DFT results

[DFT (r2SCAN)] reduced-density amorphous InGaZnO₄ (ρ = 4.75 g cm⁻³), Ga atom (bonded to 4 O; 3.86 Å from the defect) at interstitial H (charge -1; as a hydroxyl; nearest metals Ga at 2.4 Å, Ga at 2.5 Å, Zn at 2.5 Å, Zn at 3.2 Å and In at 3.4 Å) (remark: such values missed their lab check; a learned potential made the glass; metals trap two of the electrons, and in HSE06 such forms are almost never as stable as charge +1; includes a lasting rearrangement of the glass): quadrupole coupling C_Q of ⁷¹Ga = 26.8 MHz, field-gradient asymmetry η = 0.79
[HSE06 on r²SCAN geometries] amorphous In-Ga-Zn oxide (In:Ga:Zn = 1:4:1), Ga atom (neighbours O at 1.88, 1.92, 1.93 and 2.32 Å; H at 1.53 Å; nearest metal Ga at 3.08 Å; 1.53 Å from the defect) at an O vacancy holding one H (charge -1; as H on metal; the missing O was bonded to 1 In and 2 Ga; nearest metals Ga at 1.7 Å, In at 1.8 Å, Ga at 2.3 Å, Ga at 3.2 Å and Ga at 3.3 Å) (remark: such values missed their lab check; a learned potential made the glass; metals trap two of the electrons, and in HSE06 such forms are almost never as stable as charge +1): quadrupole coupling C_Q of ⁷¹Ga = -26.1 MHz, field-gradient asymmetry η = 0.75
[r²SCAN with semicore states] amorphous Ga₂O₃, Ga atom (bonded to 4 O at 1.76 to 1.91 Å), melt-quench model no. 3, without defects (remark: such values missed their lab check; a learned potential made the glass): quadrupole coupling C_Q of ⁷¹Ga = 21.9 MHz
[DFT (r2SCAN)] amorphous 4:2:3 indium-gallium-zinc oxide, Ga atom (bonded to 6 O; to 5 O without the defect; 2.50 Å from the defect) at interstitial H (charge +1; as a hydroxyl; nearest metals Ga at 2.5 Å, In at 2.5 Å, In at 2.6 Å, Ga at 2.7 Å and In at 2.8 Å) (remark: such values missed their lab check; a learned potential made the glass): quadrupole coupling C_Q of ⁷¹Ga = 12.8 MHz, field-gradient asymmetry η = 0.68
[LAK on r²SCAN geometries] amorphous In-Ga-Zn oxide (In:Ga:Zn = 1:3:2), Ga atom (bonded to 4 O; 3.43 Å from the defect) at an O vacancy holding one H (charge +1; as H on metal; the missing O was bonded to 1 In, 1 Ga and 2 Zn; nearest metals Ga at 1.7 Å, Zn at 2.1 Å, Zn at 2.3 Å, In at 2.8 Å and Ga at 3.5 Å) (remark: such values missed their lab check; a learned potential made the glass): quadrupole coupling C_Q of ⁷¹Ga = 18.1 MHz